Calculated properties

RhCoPtAl (space group Pmmm), collinear up-up-down state | DFT-LDA | highest spin magnetic moment among all atomic sites 1.272 μB | energy relative to the state initialized with parallel spins -12.73 meV per Co atom
Ag2HfCl6 (space group R-3) | rev-vdW-DF2 | hole effective mass (harmonic mean over directions) 2.091 mₑ | shear modulus (VRH average) 7.48 GPa | E$_{VRH}$ 20.29 GPa | elastic tensor component C$_{11}$ 34.23 GPa | elastic tensor component C$_{12}$ 22.11 GPa
C$_{15}$H$_7$Cl$_2$N$_4$O$_2$ (space group P2$_1$/c) | r2SCAN+D4 (remark: doubtful: the cell isn't fully relaxed) | hole effective mass (harmonic mean over directions) 1.254 mₑ
LaAlF6 (space group Fm-3m), -1% uniaxial strain along [110] | rSCAN | strain energy per atom 0.273 meV/atom | uniaxial normal stress (compression negative) -0.438 GPa